Simulation summary

Q: What does PBEsol, harmonic give for InLaLi₂ (Fm3̄m, No. 225)?
A: The lowest Γ-point optical phonon frequency (PBEsol, negative if imaginary) is 94 1/cm, the highest Γ-point phonon frequency without LO-TO splitting (PBEsol) is 320 1/cm, the min ω_ph(q) over cell-doubling q (PBEsol, < 0 if imaginary) is 45 1/cm, the most negative phonon frequency (PBEsol, 0 if no imaginary modes) is 0 1/cm, the ω_max (PBEsol phonons) is 325 1/cm and the average phonon frequency (PBEsol) is 195 1/cm.

Task: estimate the QSGW with the vertex result for ITeY (Pmmn, No. 59).
Answer: bandgap E_g (QSGW + vertex) 2.62 eV and vertex-corrected QSGW direct band gap 2.69 eV

Q: What does Boltzmann transport at a constant relaxation time (r2SCAN's bands fitted to HSE06's, with spin-orbit coupling) give for NaH (sodium hydride) (P6₃/mmc, No. 194) (temperature: 600, bands: hse06, doping: 20)?
A: The S (p-type, 10²⁰ cm⁻³, 600 K, constant τ) is 347 μV/K, the p-type conductivity mass at 600 K and a doping level of 10²⁰ cm⁻³ is 1.52 m₀, the Fermi surface complexity factor at 600 K for a hole concentration of 10²⁰ cm⁻³ is 3.4, the (S²σ)_max for hole doping (CRTA, τ = 10 fs, T = 600 K) is 42.0 μW/(cm K²), the maximum p-type power factor along the best axis at 600 K (τ = 10 fs) is 90.5 μW/(cm K²) and the ratio of the maximum p-type power factor along the best axis to the worst-axis power factor at the same carrier concentration and 600 K is 5.1.

Task: estimate the r²SCAN result for CdH₆RuSr (F4̄3m, No. 216).
Answer: mass density 5.45 g cm⁻³, decomposition energy ΔE_d (compound minus competing phases) 4 meV per atom and atomisation energy per atom 2.92 eV/atom

Task: estimate the r²SCAN result for Be₁₁Pd₂ (R3m, No. 160).
Answer: mass density 4.46 g cm⁻³, decomposition energy ΔE_d (compound minus competing phases) 31 meV per atom, atomisation energy per atom 4.11 eV/atom and electronic DOS g(E_F) 0.10 per eV per atom

Q: What does r2SCAN+rVV10 give for ClCsO₂ (Cmcm, No. 63) (remark: without LO-TO splitting)?
A: The highest optical phonon frequency at Γ is 830 1/cm.

Task: estimate the r²SCAN result for hexagonal lanthana (P3̄m1, No. 164).
Answer: energy release (−ΔE) for reaction with water ice 0.67 eV per molecule

Q: What does r²SCAN give for B2 BePd (Pm3̄m, No. 221)?
A: The formation energy is -0.6 eV/atom.

Q: What does r2SCAN+D4 give for demicheleite-(Br) (BiSBr) (Pnma)?
A: The lowest optical phonon frequency is 26 1/cm, the maximum zone-center phonon frequency with LO-TO splitting is 305 1/cm, the summed width of the hyperbolic frequency windows is 150 1/cm and the lowest polar transverse optical phonon frequency ω_TO is 39 1/cm.

Task: estimate the r2SCAN+rVV10 result for Sr₂NI (strontium nitride iodide) (R3̄m, No. 166).
Answer: electron density-of-states effective mass 1.24 m₀, electron effective mass in the lightest direction 0.48 m₀, heaviest principal electron mass 0.57 m₀, vertical energy gap from the conduction band edge to the next band up 1.33 eV, DOS effective mass m_d* for holes 23.03 m₀ and minimum eigenvalue of the hole effective-mass tensor 7.50 m₀

Q: What does a calculation of effective masses (r2SCAN on HSE06+D3's structure, without spin-orbit coupling) give for Br₂Hg₃Se₂ (Pmc2₁, No. 26)?
A: The average hole effective mass is 0.48 m₀, the electron density-of-states effective mass is 0.08 m₀, the electron effective mass in the lightest direction is 0.06 m₀, the heaviest principal electron mass is 0.15 m₀, the vertical energy gap from the conduction band edge to the next band up is 1.37 eV and the DOS effective mass m_d* for holes is 1.03 m₀.

Task: estimate the r2SCAN+rVV10 result for ordered As₂Te₁.₅S₁.₅ (P2₁/m, No. 11).
Answer: mass density 5.08 g cm⁻³, decomposition energy ΔE_d (compound minus competing phases) 102 meV per atom, atomisation energy per atom 2.90 eV/atom and electronic DOS g(E_F) 0.08 per eV per atom